transition-state theory on RPBE//r2SCAN+rVV10 run on hydroxylated (110) face of rutile SnO2 with 4.7 terminal OH and 4.7 bridging OH per nm², reaction O-H* + O-Sn(OMe)3* → (O)2Sn(OMe)2* + MeOH (later ligand exchange; following O-H* + Sn(OMe)4 → O-Sn(OMe)3* + MeOH; the grafted Sn is bonded to one O and one OH of the surface), surface supercell of 1.29 nm² (remark: r2SCAN+rVV10 missed its lab check on barriers; a lower path may exist; sensitive to the slab's thickness; the starting surface has a lower form) finished: log10 of k in 1/s for the activated step at a temperature of 100 °C = 6.4, log10 of k in 1/s for the activated step at a temperature of 200 °C = 7.7, log10 of k in 1/s for the activated step at a temperature of 300 °C = 8.6, log10 of k in 1/s for the activated step at a temperature of 400 °C = 9.2
transition-state theory on r2SCAN+rVV10 run on low-cristobalite SiO2(101) carrying 4.9 single (Q³) SiOH groups per 100 Å², reaction Ga-O-H* + SiMe3(NMe2) → Ga-O-SiMe3* + HNMe2 (next cycle's ligand exchange; following O-H* + GaMe3 → O-GaMe2* + CH4 and then O-GaMe2* + H2O → O-GaMe(OH)* + CH4 and then O-GaMe(OH)* + H2O → O-Ga(OH)2* + CH4; the grafted Ga is bonded to one O and one OH of the surface), simulation cell of area 1.63 nm² (remark: this method missed its lab check on barriers; a higher saddle may lie on the way; the barrier may be largely the molecule's release from another site; the starting surface has a lower form) finished: log10(kf/s⁻¹) at 100 °C starting from the adsorbed pre-reaction complex = -5.0, log10(kf/s⁻¹) at 200 °C starting from the adsorbed pre-reaction complex = -1.5, log10(kf/s⁻¹) at 300 °C starting from the adsorbed pre-reaction complex = 0.8, log10(kf/s⁻¹) at 400 °C starting from the adsorbed pre-reaction complex = 2.4
transition-state theory on HSE06-D3(BJ)//r2SCAN+rVV10 run on β-Si3N4(0001) with 6.0 OH and 6.0 NH per nm², etch step (*N)2(*NH)SiF + HF(g) + NH3(g) → (*N)2SiF2···*NH2 + NH3(g) (HF adding across the Si-N back bond (to *NH), with NH3 as the proton's relay), 1.50 nm² cell (remark: r2SCAN+rVV10 missed its lab check on barriers; a lower path may exist; the surface is metastable, as it has a lower form) finished: log10 of the rate coefficient in s⁻¹ for crossing the activation barrier from the adsorbed state, 25 °C = -15.5, log10 of the rate coefficient in s⁻¹ for crossing the activation barrier from the adsorbed state, 250 °C = -3.5, log10 of the rate coefficient in s⁻¹ for crossing the activation barrier from the adsorbed state, 600 °C = 3.0
transition-state theory on HSE06-D3(BJ)//r2SCAN+rVV10 run on Ge(100)-(2×1), with one H on each dimer atom, etch step (*Ge)GeI3 → *GeI + GeI2(g) (GeI2 leaving; once the site has reacted with 2 HI), 1.28 nm² cell (remark: r2SCAN+rVV10 missed its lab check on barriers; the products lie above the transition state) finished: log (base 10) of the elementary rate constant for barrier crossing, in 1/s, at a temperature of 25 °C = 3.4, log (base 10) of the elementary rate constant for barrier crossing, in 1/s, at a temperature of 250 °C = 7.5, log (base 10) of the elementary rate constant for barrier crossing, in 1/s, at a temperature of 600 °C = 9.7